With r2SCAN, we obtain for ZnAlON (Pmc21, No. 26) (at 600 K) a phonon thermal conductivity of 11 W/(m K), a phonon thermal conductivity of the isotopically pure crystal of 11 W/(m K), a lattice thermal conductivity including grain-boundary scattering (100 nm grains) of 6.8 W/(m K), a lattice thermal diffusivity αL of 3.3 mm²/s, a ρc_v of 3.38 MJ/(m³ K) and a heat-capacity-weighted anharmonic linewidth-to-frequency ratio in percent of 2.3.

With r2SCAN, we obtain for NiPdSi2 (P21/m, No. 11) (at 600 K) (remark: metallic, and in good metals electrons carry most of the heat; by r2SCAN, their part is 47 W/(m K) at 300 K; the lattice part leaves out scattering by electrons, so may be too high) a phonon thermal conductivity of 3.0 W/(m K), a phonon thermal conductivity of the isotopically pure crystal of 3.0 W/(m K), a lattice thermal conductivity including grain-boundary scattering (100 nm grains) of 2.3 W/(m K), a lattice thermal diffusivity αL of 0.99 mm²/s, a ρc_v of 3.00 MJ/(m³ K) and a heat-capacity-weighted anharmonic linewidth-to-frequency ratio in percent of 3.4.

With r2SCAN+U, we obtain for CoF2 (P42/mnm) (at 600 K) a phonon thermal conductivity of 4.7 W/(m K), a phonon thermal conductivity of the isotopically pure crystal of 4.7 W/(m K), a lattice thermal conductivity including grain-boundary scattering (100 nm grains) of 4.2 W/(m K), a lattice thermal diffusivity αL of 1.4 mm²/s, a ρc_v of 3.40 MJ/(m³ K) and a heat-capacity-weighted anharmonic linewidth-to-frequency ratio in percent of 5.8.

With r2SCAN+U, we obtain for β-NiC2O4 (at 600 K) a phonon thermal conductivity of 3.8 W/(m K), a phonon thermal conductivity of the isotopically pure crystal of 3.8 W/(m K), a lattice thermal conductivity including grain-boundary scattering (100 nm grains) of 3.3 W/(m K), a lattice thermal diffusivity αL of 1.1 mm²/s, a ρc_v of 3.37 MJ/(m³ K) and a heat-capacity-weighted anharmonic linewidth-to-frequency ratio in percent of 4.1.

Calculations on SnBSe3 (P1) (at 600 K) with r2SCAN+rVV10 yield a phonon thermal conductivity of 0.62 W/(m K), a phonon thermal conductivity of the isotopically pure crystal of 0.63 W/(m K), a lattice thermal conductivity including grain-boundary scattering (100 nm grains) of 0.52 W/(m K), a lattice thermal diffusivity αL of 0.38 mm²/s, a ρc_v of 1.62 MJ/(m³ K) and a heat-capacity-weighted anharmonic linewidth-to-frequency ratio in percent of 6.3.

With r2SCAN, we obtain for Ti4CN3 (Pm-3m) (at 600 K) (remark: metallic, and in good metals electrons carry most of the heat; by r2SCAN, their part is 43 W/(m K) at 300 K; the lattice part leaves out scattering by electrons, so may be too high) a phonon thermal conductivity of 19 W/(m K), a phonon thermal conductivity of the isotopically pure crystal of 19 W/(m K), a lattice thermal conductivity including grain-boundary scattering (100 nm grains) of 12 W/(m K), a lattice thermal diffusivity αL of 4.8 mm²/s, a ρc_v of 3.93 MJ/(m³ K) and a heat-capacity-weighted anharmonic linewidth-to-frequency ratio in percent of 2.2.

Calculations on BaZn2As2 (Fddd, No. 70) (at 300 K) with r2SCAN+rVV10 yield a phonon thermal conductivity of 1.9 W/(m K), a phonon thermal conductivity of the isotopically pure crystal of 1.9 W/(m K), a lattice thermal conductivity including grain-boundary scattering (100 nm grains) of 1.4 W/(m K), a lattice thermal diffusivity αL of 1.1 mm²/s, a ρc_v of 1.67 MJ/(m³ K) and a heat-capacity-weighted anharmonic linewidth-to-frequency ratio in percent of 3.3.

With r2SCAN+U, we obtain for MnCrSb2O8 (Cmmm, No. 65) (at 300 K) a phonon thermal conductivity of 28 W/(m K), a phonon thermal conductivity of the isotopically pure crystal of 28 W/(m K), a lattice thermal conductivity including grain-boundary scattering (100 nm grains) of 16 W/(m K), a lattice thermal diffusivity αL of 10 mm²/s, a ρc_v of 2.71 MJ/(m³ K) and a heat-capacity-weighted anharmonic linewidth-to-frequency ratio in percent of 0.91.